Within HSE12, BaSrSn in P4/nmm is found to have a calculated energy gap of 0.66 eV.
Within PET-MAD-S 1.6 (machine-learned potential), IrGa2 in P-62m is found to have a formation energy of -0.41 eV/atom.
CaIn2O4 in Cmcm was studied in SevenNet-l3i5+D3(BJ) (machine-learned potential) (remark: without LO-TO splitting), where its ω_max(Γ) equals 608 cm⁻¹.
Within DFT-PBEsol, rhombohedral AlNb2C in R-3m, no. 166 (-1.5% biaxial strain in the (0001) plane) is found to have a lowest zone-centre optic mode frequency (negative when imaginary) of 169.4 cm⁻¹.